First-principles data

Formula  Symmetry  System  expt.  Functional  Remark  Result
ScMn2  Fd-3m, no. 227  fixed ScOs2 cell  -  GGA-PBEsol  -  mean density of states in a window of roughly ±0.2 eV centred on EF 1.563 states/eV per atom; degree of spin polarisation around EF 41.63 %; GH 31.82 GPa; Young's modulus (Voigt–Reuss–Hill average) 79.86 GPa; elastic constant C11 78.80 GPa; elastic constant C12 41.96 GPa
BaSrSnO4  Cmcm, no. 63  -  -  HSE  -  calculated smallest valence-to-conduction band gap at the same k-point 4.470 eV
CuS  R3m, no. 160  -  CuS (P63/mmc): density 4.76 g/cm³  r²SCAN  -  mass density 4.604 g/cm³; mean NN distance 2.234 angstrom; lattice parameter a 3.604 angstrom; c-axis lattice parameter 27.58 angstrom; ⟨d⟩ from the S site to its 4 NNs 2.239 angstrom
SnPbS2  Pmmm  -  -  r²SCAN  -  cell volume per atom 25.6 Å³/atom
MgCu2WN4  I-42m, no. 121  +1.5% uniaxial strain parallel to [100]  -  v2-sregTM  -  mean density of states in a window of roughly ±0.2 eV centred on EF 0.675 states/eV per atom
CrAu2  I4/mmm, no. 139  -  -  rev-vdW-DF2  doubtful: it includes the strain energy of another functional's geometry  formation energy per atom 0.12 eV/atom
C8H8OSe2  P-1, no. 2  external pressure of 1 GPa  -  r2SCAN+rVV10  -  calculated smallest valence-to-conduction band gap at the same k-point 2.010 eV
Ir3Co2  I4/mmm  -  -  PBEsol+SOC  -  mean density of states in a window of roughly ±0.2 eV centred on EF 1.293 states/eV per atom; highest spin magnetic moment among all atomic sites 1.070 Bohr magnetons; magnitude of the largest atomic orbital magnetic moment 0.074 Bohr magnetons